Simulation summary

Compound & System & Method & Remark & Result \\
\hline
α-cristobalite SiO$_2$(101) with 4.9 Q³ silanols/nm² & C atom (in a molecule with no bond to the surface; bonded to H, 2 C and Ru; C-C 1.44 to 1.52 Å, C-Ru 2.16 Å; one of 4 alike) of intact adsorbed (benzene)(1,3-cyclohexadiene)ruthenium, 0.61 nm⁻² coverage & PBEsol ΔSCF on r2SCAN+rVV10 geometries & not checked against measurements & core-level C 1s binding-energy shift (relative to C bonded to H, 2 C and Ru in gaseous Ru(C6H6)(chd), a mean over 4 such atoms) -0.05 eV \\
clean monoclinic HfO$_2$($\bar{1}$11) slab & C atom (bonded to 3 H and C; one of 2 alike) of intact adsorbed Ru(EtCp)2, 0.76 nm⁻² coverage & r2SCAN ΔSCF on r2SCAN+rVV10 geometries & not checked against measurements & core-level C 1s binding-energy shift (relative to C bonded to 3 H and C in gaseous Ru(EtCp)2) 0.05 eV \\